Calculated properties

With r2SCAN+rVV10, we obtain for the reaction MoO2Cl2 → MoO2Cl* + Cl* at a full inhibitor layer of chlorotrimethylsilane (bound by SiMe3Cl → SiC3H9* + Cl*; 2.0 per nm²) on clean Mo(110) (surface cell area 1.54 nm²) (remark: not checked against measurements; the inhibitors move aside, over an unknown barrier) a reaction energy from the separated reactants to the adsorbed products of -4.41 eV.
With RPBE//rev-vdW-DF2, we obtain for *CCH2OH + *O → *CCHOH + *OH on Ru(0001) (remark: not checked against measurements) a Δ_rE for separately adsorbed species of 0.22 eV.